First-principles data

V9Cu in Cmmm was studied in AM05, where its electronic density of states near the Fermi level (within about 0.2 eV) equals 1.483 states/eV per atom.

ordered Mg0.25Hg0.75S in R3m ((0001) plane strained biaxially by +1.6%) was studied in evGW0@r²SCAN, where its theoretical minimum direct band gap equals 0.751 eV.